{"formula": "SrLaGa2(0 1 0) slab", "sg": "P21/m, monoclinic", "case": "10.8 Å film", "xc": "rMS-RPBEl", "electronic density of states near the Fermi level (within about 0.2 eV) [states/eV per atom]": 0.931}
{"formula": "NiCuAl2(1 1 0) slab", "sg": "Fm-3m, cubic", "case": "10.3 Å film", "xc": "GGA-PBEsol", "WF [eV]": 4.69}
{"formula": "CuGaSiO4", "sg": "I212121, orthorhombic", "xc": "r²SCAN", "a [Å]": 6.725, "cell length b [Å]": 6.767, "cell length c [Å]": 6.913}
{"formula": "Y2Ir3Rh", "sg": "R-3m, rhombohedral", "xc": "SOGGA11", "electronic density of states near the Fermi level (within about 0.4 eV) [states/eV per atom]": 0.724}